{"formula": "Ga1 Ge1 Mo1", "sg": "#153", "xc": "DFT-r2SCAN", "enthalpy of formation [eV atom⁻¹]": -0.14}